{"formula": "CdZnSe2", "sg": "I-42d", "case": "N on Se's site", "xc": "HSE", "remark": "further charges may be stable", "ε(+1/-1) − Ev [eV]": 0.14, "Ec − ε(+1/-1) [eV]": 1.76}
{"formula": "Ag2P3", "sg": "C2/m, No. 12", "case": "point defect v_P, 8j site at (0.17, 0.38, 0.68)", "xc": "DD-RSH-CAM", "remark": "further charges may be stable", "ε(+1/-1) − Ev [eV]": 0.78, "Ec − ε(+1/-1) [eV]": 0.31}
{"formula": "calcium tetraborate", "sg": "Pmn21, No. 31", "case": "point defect Cl_O, at (0, 0.78, 0.6), Wyckoff 2a", "xc": "DD-RSH-CAM", "remark": "further charges may be stable", "ε(+1/-1) − Ev [eV]": 7.20, "Ec − ε(+1/-1) [eV]": 3.83}
{"formula": "double perovskite Sr2ScSbO6", "sg": "P21/c, No. 14", "case": "point defect Sb_Sc", "xc": "r²SCAN with HSE06 band edges", "remark": "further charges may be stable", "ε(+2/0) − Ev [eV]": 3.40, "Ec − ε(+2/0) [eV]": 2.30}